Simulation summary

We ran the study of adsorption in HSE06+D4 (starting from r²SCAN's structures) on the (100) surface of orthorhombic Cu2Ni4Te3O12 (P2_12_12) and found that its H2O adsorption energy (HSE06+D4) is -0.54 eV.

We ran HSE on monoclinic FeCaSiO5 (C2/c) and found that its calculated minimum vertical gap between the valence and conduction bands is 1.72 eV.

When trigonal B16C9N13 (P-3) is calculated with HSE, the calculated minimum vertical gap between the valence and conduction bands is 2.14 eV.

Experimentally, Lu2O3 (Ia-3) has a density of 9423 kg/m³. When B-type Lu2O3 is calculated with r²SCAN, the crystallographic density D_x is 10.28 g/cm^3, the E_hull (compound itself excluded from the hull) is 43 meV per atom and the E_coh is 7.25 eV/atom.

When a neutral O vacancy in Te2O5 (P21) is calculated with r²SCAN, the M_tot(with vacancy) − M_tot(pristine) is 0.00 μ_B.

In experiments on CaMgC2O6 (dolomite, R-3), the shear modulus is 45 GPa (isotropic polycrystal average) and the Young's modulus is 116.6 GPa. When tetragonal CaMgC2O6 (P-4n2) is calculated with r²SCAN, the shear modulus is 25 GPa and the Young's modulus of elasticity is 67 GPa.

We ran r²SCAN on Bi2TiO5 (P1) and found that its crystallographic density D_x is 7.32 g/cm^3, its E_hull (compound itself excluded from the hull) is 26 meV per atom and its E_coh is 4.97 eV/atom.

We ran r²SCAN on Mg13Al16 (I-43m) and found that its crystallographic density D_x is 2.23 g/cm^3, its E_hull (compound itself excluded from the hull) is 45 meV per atom, its E_coh is 2.72 eV/atom and its total density of states (TDOS) at E_F is 0.40 per eV per atom.

We ran HSE on In3GaN4 (Pmn21) and found that its calculated minimum vertical gap between the valence and conduction bands is 1.12 eV and its calculated E_gap with SO coupling is 1.12 eV.

We ran r²SCAN on orthorhombic Be3Ir5Si2 (P2_12_12_1) and found that its magnetic moment is 0.00 μ_B/atom.

When the (110) surface of triclinic Ba24LiSb6I29 (P1) is calculated with r²SCAN, the E_surf is 0.10 J/m².

When monoclinic Fe8ZnBa7As16O44 (Pm) is calculated with r²SCAN+U, the B_0 is 64 GPa.

When CsSc2ThTe2 (P4mm) is calculated with r²SCAN, the B_0 is 37 GPa.

We ran r²SCAN on orthorhombic MoCu2O4 (Fddd) and found that its V/N is 14.7 A^3/atom.

We ran r²SCAN+rVV10 on tetragonal Al4CdAs4Te (I-4) and found that its shear modulus is 34 GPa and its Young's modulus of elasticity is 88 GPa.

We ran r²SCAN on trigonal HfBeTe (P-3m1) and found that its calculated E_g is 0.00 eV.